First-principles data

Crystal  Symmetry  System  Theory  Work function [eV]
MnNi5  Cmmm  (010) surface, 5.2 Å film  DFT-LDA  4.82
MgPtO3  R3c  (11-20) surface, 5.2 Å film  DFT (PBEsol)  6.06